Calculations on Sc6Se3Te2O in C2/m with TM (remark: doubtful: it includes the strain energy of another functional's geometry) yield an energy of mixing ΔE<sub>mix</sub> (reference states: Sc<sub>2</sub>SeTe and Sc<sub>2</sub>SeO, both in space group R-3m) of 79.44 meV atom⁻¹.